DFT results

Tb5Ge3B in P63/mcm
functional: r2SCAN
reflectance (450 nm): 41 %
reflectance (550 nm): 44 %
reflectance (633 nm): 45 %
reflectance (650 nm): 45 %

CoP3O9 in P-1
functional: r²SCAN+U
electrons per atom (filled shells, Co 3d): 6.7
band centre from the valence band top (filled shells, Co 3d): -5.58 eV
electrons per atom (filled shells, P 3p): 1.1
band centre from the valence band top (filled shells, P 3p): -6.29 eV
electrons per atom (filled shells, O 2p): 4.9
band centre from the valence band top (filled shells, O 2p): -3.73 eV

PbCa5Se6 in C2/m
functional: r²SCAN+rVV10
mean Bader basin volume (Ca): 13.9 Å³
mean Bader basin volume (Pb): 24.6 Å³
mean Bader basin volume (Se): 37.2 Å³

Pt5Rh6V in Cmmm
functional: r2SCAN
volume: 14 Å³/atom